DFT results

PBE0 run on LiAlS2 in I-42d finished: V/N = 19.8 A^3/atom
PBE run on Cr2Rh4ZnGe in P4/mmm finished: V/N = 13.8 A^3/atom